First-principles data

## amorphous InGaZnO4 bearing 6.9 OH groups per square nanometer, surface Ga atom (bonded to 4 O; 4.7 Å below the adsorbate-free surface's top heavy atom) beside the adsorbed product of the step O-H* + O-AlMeCl* → (O)2AlCl* + CH4 (earlier: AlMe2Cl monomer binds at O-H and loses Me as CH4), adsorbed at a surface density of 0.86 × 10¹⁴ per cm²
r²SCAN on r²SCAN+rVV10 geometries results
remark: one small patch, and a learned potential made the glass; the surface is metastable, as it has a lower form; the product may have lower forms
Bader charge of Ga (ground state): 1.90 e
Bader charge of Ga (with the core hole, counting its charge): 2.28 e

## CuAu-type InGaAs2, V_Ga–Si_In pair, (001) layers occupied alternately by In and Ga (in practice a mostly random solid solution), charge q = -2
r2SCAN results
Bader charge of Ga (one atom 3.4 Å from the defect's centre): 0.65 e
Bader charge of In (one atom 3.5 Å from the defect's centre): 0.67 e
Bader charge of Ga (one atom 3.5 Å from the defect's centre): 0.63 e
Bader charge of As (one atom 4.1 Å from the defect's centre): -0.55 e
Bader charge of As (one atom 4.3 Å from the defect's centre): -0.77 e
Bader charge of In (mean over 2 atoms 4.6 Å from the defect's centre): 0.67 e

## MoSi2 (molybdenum disilicide) (I4/mmm), vacancy-mediated migration of Ga, replacing silicon, with a silicon-site vacancy as its partner
r2SCAN results
Bader charge of Ga (at the transition state): 0.11 e
magnetic moment of Ga (at the transition state): 0 μB
relaxation volume (at the transition state): 1.9 Å³
shortest Ga-Si distance (at the transition state): 2.57 Å
shortest Ga-Mo distance (at the transition state): 2.65 Å

## clean GaAs(110), surface Ga atom (bonded to 3 As, and to Cl of the adsorbate; 0.6 Å below the adsorbate-free surface's top heavy atom) beside intact adsorbed Cl2, adsorbed at a surface density of 0.74 × 10¹⁴ per cm²
r²SCAN on r²SCAN+rVV10 geometries results
remark: at best metastable, as a reacted form is lower
Bader charge of Ga (ground state): 0.78 e
Bader charge of Ga (with the core hole, counting its charge): 0.72 e

## an extra Ga atom in amorphous Ta39Al14N47, relaxed from the largest voids, mean over sites
r2SCAN results
remark: a learned potential made the glass
Bader charge of Ga (at the easiest hop's saddle): 0.13 e
Bader volume of Ga (at the easiest hop's saddle): 15.5 Å³
magnetic moment of Ga (at the easiest hop's saddle): 0 μB
distance from Ga to its nearest atom (at the easiest hop's saddle): 2.10 Å